DFT results

TS3 (Zr(OH)2F-OZr(OH)3 + H3PO4, Zr–O cleavage path, ZrO2 cluster model, aq.), 3 further explicit waters, etchant at 1 mol/L, a path on which the metal first binds the new group; at this point: Zr-O breaks | ωB97M-V/SMD//B3LYP-D4 | Zr-O Wiberg bond order (bond to the leaving group) 0.04 | intrinsic atomic orbital charge on the central Zr 1.82 e | intrinsic atomic orbital charge on the leaving O -0.79 e